Crystal, Symmetry, System, Theory, Remark, Result
amorphous oxide of Ga and Zn in the atomic ratio 5:1, -, "O atom (neighbours Ga at 1.84 Å (which has 5 O), Ga at 1.89 Å (3 O), Zn at 1.97 Å (5 O); 3.1 Å from the defect) at an O vacancy holding one H (charge 0; as H on metal; the missing O was bonded to 2 Ga and 1 Zn; nearest metals Ga at 1.9 Å, Ga at 2.0 Å, Zn at 2.3 Å, Ga at 3.2 Å and Ga at 3.3 Å)", r2SCAN meta-GGA, not checked against measurements; a learned potential made the glass; it may ionize in a larger cell; this form is never the stable one in HSE06, contact hyperfine parameter for O-17 -66.0 MHz; ¹⁷O hyperfine tensor eigenvalue closest to zero -56.0 MHz; ¹⁷O hyperfine coupling Ayy (intermediate-magnitude principal value) -56.5 MHz; oxygen-17 principal hyperfine parameter A of largest magnitude -85.5 MHz
the gas-phase dissociative electron attachment e⁻ + ZnCpCl → ZnCp + Cl⁻, -, -, ωB97M-V//ωB97X-D3(BJ), not checked against measurements, thermodynamic threshold (T = 0 K) 0.81 eV
low-density amorphous structure of InGaZnO4 at 4.75 grams per cubic centimetre, -, "Ga atom (bonded to 4 O; 3.70 Å from the defect) at an O vacancy holding two H (charge 0; as two H on metals; the missing O was bonded to 1 In, 1 Ga and 1 Zn; nearest metals Ga at 2.0 Å, Zn at 2.2 Å, In at 2.2 Å, Ga at 3.0 Å and Zn at 3.7 Å)", r2SCAN meta-GGA, not checked against measurements; a learned potential made the glass; with the core hole its sign may differ, "ΔEB(Ga 1s, initial state) with respect to the pristine-film Ga average -0.09 eV; initial-state ΔBE(Ga 1s) vs. the same atom without the defect 0.06 eV"
CaZrO3 perovskite, -, "P21/m phase, (001) film, biaxial strain of -2%", r2SCAN+rVV10, not checked against measurements, proportion of the valence band edge derived from oxygen states 0.96; Zr contribution to the conduction band minimum 0.86; O contribution to the conduction band minimum 0.08; Ca contribution to the conduction band minimum 0.06
gaseous BH3(OMe2), -, name: (dimethyl ether)trihydridoboron, PBE0-D3(BJ)//ωB97X-D3(BJ), not checked against measurements; the ion is at best metastable, anion VDE (anion is a weakly bound complex of fragments) 0.41 eV
Ru(PF2)(PF3)(ads) → Ru(PF2)(ads) + PF3(ads) on Ru(0001), -, -, optB88-vdW//rev-vdW-DF2, the same calculation in rev-vdW-DF2 missed its lab check, Ea from the adsorbed reactant 0.27 eV
"a rearranged form of bare β-Ga2O3(010), after replacing 10.2 O per nm² by S", -, 1.37 nm² cell, r2SCAN+rVV10, "a rebuilt layer, which a real surface needn't reach", "q_Ga from Bader analysis before modification, averaged over surface Ga that will bond to 1 added S 1.97 e; mean Bader charge of surface Ga bonded to 1 added S, after modification 1.84 e; mean Ga–O back-bond length before modification, for back bonds that stay intact, surface Ga bonded to 1 of the added S 1.936 angstrom; ⟨d(Ga–O)⟩ of the intact back bonds after modification for surface Ga bonded to 1 of the added S atoms 1.927 angstrom"
In_5 cluster on 1L-MoS2, -, "lowest-energy geometry found, no chemical reaction with the support", rev-vdW-DF2, "the same calculation in r2SCAN+rVV10 missed its lab check; a larger cell may hold a lower, longer shape", "Eb/n relative to isolated adatoms (positive = attractive) 0.45 eV; detachment energy of one atom to an isolated adatom 0.50 eV; per-atom atomisation energy of the adsorbed cluster into gas-phase atoms, leaving the clean slab 1.74 eV; ΔE of fission into supported clusters of size 3 and 2 1.30 eV"
As in place of one Ni atom in the top plane of the ferromagnetic Ni(111) surface, -, -, BEEF-vdW on rescaled rev-vdW-DF2 geometries, the same calculation in rev-vdW-DF2 missed its lab check on pure metals, formation energy of substitutional As on the Ni site relative to AsH3(g) − 3/2 H2(g) and ferromagnetic Ni(s) -2.19 eV; segregation energy relative to the equivalent site 4.0 Å below the surface (negative if this site is favored) -1.08 eV
gas-phase dissociative electron attachment e⁻ + SiCl4(NHMe2) → SiCl3(NHMe2) + Cl⁻, -, -, B2GP-PLYP-D3(BJ)//ωB97X-D3(BJ), not checked against measurements, thermodynamic threshold (T = 0 K) 0.64 eV
electron-impact ion-pair formation from gas-phase GeCl3(NH2) giving GeCl2(NH2)⁺ and Cl⁻, -, -, PBE0-D3(BJ)//ωB97X-D3(BJ), not checked against measurements, thermodynamic threshold (T = 0 K) 7.99 eV
gas-phase reaction BiFCl2 → BiCl2 + F, -, -, ωB97M-V//PBE0-D3(BJ), not checked against measurements, bond strength as the dissociation enthalpy at T = 298 K 398.4 kJ/mol; ΔG_rxn at 298 K and 1 bar 359 kJ/mol; ΔG_rxn at 500 K and 1 bar 333 kJ/mol; ΔG_rxn at 700 K and 1 bar 306 kJ/mol
hydroxylated monoclinic ZrO2(-111) facet bearing 4.5 bridging OH groups per square nanometer, -, "reaction [C4H10O3P]H* + Ru(EtCp)2 → [C4H10O3P]Ru(EtCp)* + EtCpH (Ru(EtCp)2 = bis(ethylcyclopentadienyl)ruthenium) at a full inhibitor layer of butylphosphonic acid (bound by BuPO3H2 + OH* → PC4H10O3* + H2O; 4.5 per nm²), less one molecule per cell,, cell footprint 1.33 nm²", rev-vdW-DF2//r2SCAN+rVV10, not checked against measurements; the reference layer relaxed to a lower form, energy change of reaction from isolated reactants to adsorbed products 0.98 eV; reaction energy from the separated reactants to the separated products 2.11 eV
wurtzite AlN with Mg on 16.7% of the cation sites and Zr on 16.7% of the cation sites, -, "(0001) film at -3% biaxial strain, one quasi-random Al32Mg8Zr8N48 cell", r2SCAN+rVV10, not checked against measurements, "clamped static relative permittivity perpendicular to the c axis 9.35; static dielectric constant parallel to c at constant strain, ε∥^S 11.61"
fluorinated (-111)-oriented slab of monoclinic HfO2 with 18.3 × 10¹⁴ fluorine atoms per cm², -, "reaction Hf* + 4 F* + 4 NH3(g) → Hf vacancy + Hf(NH2)4(g) + 4 HF(g) at a top Hf atom (originally bonded to already come out onto the surface, 6.3 Å from its site, and has 6 F), on a reconstructed surface, cell area 1.31 nm²", HSE06-D3(BJ)//r2SCAN+rVV10, "r2SCAN+rVV10 missed its lab check on which materials etch; the surface has many rebuilt forms, and lower ones may exist; the surface is metastable, as it has a lower form", overall energy of reaction per atom etched 7.37 eV
N on O's site in amorphous In-Zn oxide (In:Zn = 1:1), -, "at an O site originally bonded to In at 2.08 Å, In at 2.09 Å, In at 2.26 Å, In at 2.33 Å", HSE06 hybrid DFT, "a learned potential made the glass; not checked against measurements, and a related check on crystals missed; one site in one model; includes a lasting rearrangement of the glass", "ΔE_rxn of O vacancy filling (½N2 reference, charge +2 → -1, EF = EC, negative when favored) 2.12 eV"
"CCCCC(a) → CCCC(a) + C(a), NiSi(111), Ni/Si termination", -, -, harmonic transition-state theory on optB88-vdW//rev-vdW-DF2, the same calculation in rev-vdW-DF2 missed its lab check on barriers; the surface itself rearranges, base-10 logarithm of the forward reaction rate constant in s⁻¹ at 200 °C -6.7; base-10 logarithm of the forward reaction rate constant in s⁻¹ at 300 °C -3.1; base-10 logarithm of the forward reaction rate constant in s⁻¹ at 400 °C -0.6; log10 of the backward rate constant in site⁻¹ s⁻¹ at 300 °C and unit coverages -3.7
fluorinated wurtzite ZnO(0001) surface with an initial bridging F coverage of 5.6 nm⁻² and 1.8 O atoms per nm² each replaced by 2 F atoms, -, simulation cell with a 1.08 nm² cross-section parallel to the surface, r2SCAN+rVV10, "a rebuilt layer, which a real surface needn't reach; the polar slab has an unscreened field", broken backbonds per supercell 2
bare Mo(110), -, "reaction Mo(PhEt)2 → Mo(PhEt)* + PhEt* (Mo(PhEt)2 = bis(ethylbenzene)molybdenum) at a full inhibitor layer of 3-hexyne (bound by hexyne → C6H9* + ½ H2; 3.3 per nm²), 1.54 nm² cell", r2SCAN+rVV10, "not checked against measurements; a structure isn't fully relaxed; a surface atom is drawn up, over an unknown barrier; from a constrained structure, not a true saddle; its electronic state is in doubt; the inhibitors move aside, over an unknown barrier", "apparent activation energy relative to the separated reactants 7.92 eV; ΔETS = ETS(with inhibitor) − ETS(without inhibitor), best site on each surface 11.18 eV"
SiH4 adsorbate on a bare β-Si3N4(0001) slab, -, "molecular adsorbate, areal density 0.67 nm⁻²", RPBE-D3//r2SCAN+rVV10, "not checked against measurements; the surface is metastable, as it has a lower form; at best metastable, as a reacted form is lower in r2SCAN+rVV10", "adsorption energy, negative when adsorption is favourable -0.84 eV"
niobium nitride, P-6m2, neutral Nb vacancy defect, optB86b-vdW on r2SCAN geometries, not checked against measurements, formation energy referenced to bulk Nb 3.71 eV
wurtzite AlN with Be on 4.17% of the cation sites and O on 4.17% of the anion sites, -, "stress-free, one quasi-random Al46Be2N46O2 cell, lowest unconstrained path found for polarization reversal in 48 formula units", HSE06 on r2SCAN+rVV10 geometries, -, calculated band gap Eg (at the transition state) 5.1 eV
(101) surface of α-cristobalite SiO2 with 4.9 Q³ silanols per nm², -, "reaction O-Si(OEt)3* + H → O-Si(OEt)2(OCHMe)* + H2 (hydrogen abstraction by a radical; following O-H* + Si(OEt)4 → O-Si(OEt)3* + EtOH; the grafted Si is bonded to one O of the surface), calculated in a cell of 1.63 square nanometers", rev-vdW-DF2//r2SCAN+rVV10, not checked against measurements, "Ea (from the adsorbed state) 0.01 eV; energy of the transition state with respect to the infinitely separated reactants -0.01 eV; backward activation energy from the adsorbed product complex 0.43 eV; overall activation energy (maximum energy increase from any state to any later state, including desorption) 0.05 eV"
peroxide defect formed by hole self-trapping (charge state +2) in amorphous In-Ga-Zn-O (In:Ga:Zn = 1:3:6), -, "residing within a few Å of an O atom with states at the top of the valence band, original first shell: Zn at 1.83, 1.84 and 1.89 Å", HISS, "a learned potential made the glass; not checked against measurements, and a related check on crystals missed; one site in one model", charge-state transition level (0/2+) under the CBM 2.76 eV; charge-state transition level (0/2+) referenced to the VBM 0.88 eV